reaction Ir(EtCp)(chd)* → Ir(chd)* + (EtCp)* on Ir(111) precovered with 5.0 O per nm², 1.61 nm² cell, chd: 1,3-cyclohexadiene by r2SCAN+rVV10//rev-vdW-DF2 (remark: the same calculation in rev-vdW-DF2 missed its lab check on clean surfaces' barriers; an adsorbed state may be short-lived; DFT didn't follow the whole path) -> energy barrier for the surface reaction from the adsorbed initial state 0.75 eV
the reaction cyclo[CH(SiI2)CHCHCHCH]* → cyclo[CH(SiI)CHCHCHCH]* + I* on Si/Ti-terminated C54-TiSi2(131) (axes a < b < c) by RPBE//rev-vdW-DF2 -> energy barrier for the surface reaction from the adsorbed initial state 0.30 eV
the reaction CH3CCH3* → CH3CCH2* + H* on Al-terminated Ni2Al3(10-11) by RPBE//rev-vdW-DF2 -> energy barrier for the surface reaction from the adsorbed initial state 1.17 eV
reaction AlH(acac)* → AlH* + acac* on Al/Cu-terminated θ-CuAl2(101), acac: acetylacetonate by r2SCAN+rVV10//rev-vdW-DF2 (remark: the same calculation in rev-vdW-DF2 missed its lab check) -> energy barrier for the surface reaction from the adsorbed initial state 1.31 eV
reaction Si2Cl6* → 2 SiCl3* on Si-terminated tetragonal MoSi2(112) precovered with 3.0 (Cp) per nm², A = 1.65 nm² by rev-vdW-DF2 (remark: this method missed its lab check on clean surfaces' barriers; the surface itself rearranges; the layer rearranges into a higher form than its reference, and a lower one may exist; the search may have missed a lower arrangement of the layer; DFT didn't follow the whole path; further bonds break past the saddle) -> energy barrier for the surface reaction from the adsorbed initial state 1.98 eV, transition-state energy referenced to the vapor-phase reactant 1.37 eV
reaction MoO2(acac)2* → MoO2(acac)* + acac* on Mo(110) precovered with 9.1 CO per nm², 1.75 nm² cell, acac: acetylacetonate by RPBE//rev-vdW-DF2 (remark: DFT didn't follow the whole path; the reactant is unbound in this method, so this means little) -> energy barrier for the surface reaction from the adsorbed initial state 1.67 eV
the reaction CNH2* → CNH* + H* on Al/Cu-terminated η2-CuAl(001) (axes b < c < a) by optB88-vdW//rev-vdW-DF2 (remark: the same calculation in rev-vdW-DF2 missed its lab check) -> energy barrier for the surface reaction from the adsorbed initial state 1.27 eV
reaction RhO(EtCp)* → RhO* + (EtCp)* on Rh(211) by r2SCAN+rVV10//rev-vdW-DF2 (remark: the same calculation in rev-vdW-DF2 missed its lab check; a bond is so stretched that an adsorbate may be little more than its pieces; the slab's lower magnetic state isn't used) -> energy barrier for the surface reaction from the adsorbed initial state 0.41 eV